Computed values

Al$_{3}$Hf deposited on amorphous ZrO$_{2}$ by r2SCAN with HSE06 band edges (remark: a learned potential made the glass; doubtful) => hole barrier 4.223 eV
β-AlIn$_{x}$Ga$_{1-x}$O$_{3}$ (x = 0.25)/β-(Al$_{x}$Ga$_{1-x}$)$_{2}$O$_{3}$ (x = 0.375) interface, ($\bar{2}$01) orientation, at the in-plane lattice constant of β-Al$_{0.75}$Ga$_{1.25}$O$_{3}$ by a dielectric-dependent hybrid + spin-orbit coupling (remark: this method failed a lab check: barrier for holes) => hole barrier from the first layer into the second 0.121 eV
Ir(111) on ZnWO$_{4}$(010) by r2SCAN+rVV10 with HSE06 band edges => electron barrier 0.92 eV
RhV deposited on amorphous ZrO$_{2}$ by r2SCAN with HSE06 band edges (remark: a learned potential made the glass; doubtful) => hole barrier 3.75 eV